Computed values

Calculations on the (010) surface of Mg2ZrO4 (C2/m) (5.0 Å film) with HISS+SOC yield a theoretical direct band gap of 2.841 eV.